Simulation summary

Q: What does r²SCAN+SOC give for TaNb$_3$B$_4$ in Cm?
A: The atomic volume is 11.4 Å³ per atom.

Task: estimate the HSE06 hybrid DFT result for TiRh2 in Cmmm.
Answer: atomic volume 14.1 Å³ per atom

Q: What does PET-OMat-S (machine-learned potential) give for PbHg$_3$TeSe$_3$ in Cm?
A: The atomic volume is 34.2 Å³ per atom.

Task: estimate the OFR2 result for YPd$_2$Al in P6$_3$/mmc (at 3 GPa).
Answer: atomic volume 17.9 Å³ per atom